DFT results

1. BiSF (P4/nmm), keeping the YSF lattice: r2SCAN meta-GGA C33 235.3 GPa, C44 46.91 GPa, ν_H 0.331, polycrystalline P-wave velocity 5.162 km/s, polycrystalline transverse sound velocity 2.594 km/s, Debye temperature from elastic wave velocities 342.2 K
2. YSc2AlC (P4/mmm): r2SCAN meta-GGA C33 220.8 GPa, C44 71.76 GPa, ν_H 0.175, polycrystalline P-wave velocity 7.502 km/s, polycrystalline transverse sound velocity 4.708 km/s, Debye temperature from elastic wave velocities 569.1 K
3. WTa5Ti2 (P-4m2): r2SCAN meta-GGA C33 284.3 GPa, C44 51.86 GPa, ν_H 0.361, polycrystalline P-wave velocity 4.457 km/s, polycrystalline transverse sound velocity 2.081 km/s, Debye temperature from elastic wave velocities 267.8 K
4. Pb5Bi2OSe (P4/mmm): r2SCAN meta-GGA C33 100.4 GPa, C44 11.82 GPa, ν_H 0.326, polycrystalline P-wave velocity 2.842 km/s, polycrystalline transverse sound velocity 1.443 km/s, Debye temperature from elastic wave velocities 154.8 K
5. ordered In0.25Sc0.75N (R3m): r2SCAN meta-GGA C33 241.5 GPa, C44 40.61 GPa, ν_H 0.350, polycrystalline P-wave velocity 7.027 km/s, polycrystalline transverse sound velocity 3.374 km/s, Debye temperature from elastic wave velocities 459.8 K
6. Ti2WC2 (P4/mbm): DFT (PBEsol) C33 520.7 GPa, C44 210.5 GPa, ν_H 0.215, polycrystalline P-wave velocity 7.602 km/s, polycrystalline transverse sound velocity 4.579 km/s, Debye temperature from elastic wave velocities 691.9 K
7. NaMg5 (P6/mmm), on the lattice of SrMg5: DFT (PBEsol) C33 66.78 GPa, C44 18.85 GPa, ν_H 0.205, polycrystalline P-wave velocity 5.661 km/s, polycrystalline transverse sound velocity 3.449 km/s, Debye temperature from elastic wave velocities 376.5 K
8. Ir4Zn3Si (I4/mmm): DFT (PBEsol) C33 357.1 GPa, C44 117.1 GPa, ν_H 0.313, polycrystalline P-wave velocity 5.039 km/s, polycrystalline transverse sound velocity 2.630 km/s, Debye temperature from elastic wave velocities 371.1 K